Calculated properties

crystal	case	functional	remark	desorption energy of the etch product [eV]
MgF<sub>2</sub> (110)	reaction Mg(TMEDA)* + 2 F* → Mg vacancy + MgF2(TMEDA)(g) (TMEDA = tetramethylethylenediamine) at a top Mg atom (originally bonded to 5 F), 1.58 nm² cell	r2SCAN+rVV10	not checked against measurements	6.15